Simulation summary

- CsInBr3 (Imm2), under biaxial strain of -3% in the (001) plane: DFT-r2SCAN a-axis length 9.047 angstrom, cell parameter along the b axis 14.34 angstrom, c-axis lattice parameter 6.625 angstrom, mass density 3.766 g cm⁻³, mean distance to the closest neighbouring atom 2.782 angstrom, shortest Cs–neighbor distance in the first coordination shell 3.586 angstrom
- Sc5C (R-3m): DFT-PBEsol a-axis length 3.256 angstrom, c-axis lattice parameter 40.50 angstrom, mass density 3.171 g cm⁻³, mean distance to the closest neighbouring atom 2.728 angstrom
- MgScIrSn (F-43m): DFT-PBEsol cell volume per atom 17.4 A^3/atom
- MgNb2B6 (P6/mmm): DFT-PBEsol N(E) within ~0.2 eV of EF 0.160 states/eV per atom, arithmetic mean of the Voigt and Reuss shear moduli 236.9 GPa, VRH Young's modulus 542.2 GPa, C11 610.4 GPa, C12 78.95 GPa, C13 113.9 GPa